Simulation summary

HSE06@PBE run on 6H-SiC (space group P63mc) finished: calculated largest energy gap near the Fermi level = 2.970 eV, calculated HOMO-LUMO gap = 2.970 eV; vs experimental value: band gap 3.03 eV (6H, 0 K, indirect)
PBE0 run on Hf₁₂AsS₂₀Se₃ (space group R3) (remark: doubtful) finished: calculated largest energy gap near the Fermi level = 1.166 eV